Simulation summary

Compound	Theory	Remark	Intra-adsorbate Ta–N bond length [angstrom]	Intra-adsorbate N–H bond length [angstrom]
adsorbed Ta(HF)(NH)F2 species on the N-terminated (10-11) facet of ε-phase TaN	rev-vdW-DF2	some starts fell apart, so it may be short-lived	2.02	1.03